Computed values

Within hybrid DFT (HSE06), the V_O–Zn_Al pair in sapphire (Al2O3) (most stable geometry for each charge state) (remark: not checked against measurements) is found to have a lowest principal value of the elastic dipole (positive if it expands the crystal) (charge -1, Fermi level at the valence band top) of 0.1 eV, a middle principal value of the elastic dipole (positive if it expands the crystal) (charge -1, Fermi level at the valence band top) of 4.6 eV and a highest principal value of the elastic dipole (positive if it expands the crystal) (charge -1, Fermi level at the valence band top) of 10.3 eV.